DFT results

[VASP (HSE06 single points, Freysoldt)] fourfold vacancy beside Sn in polar HfO2 at Δμ(O) = −3 eV: thermal depth of the first trapped electron = 2.94 eV, optical ionization energy of the first trapped electron = 4.56 eV, effective correlation energy U = -0.443 eV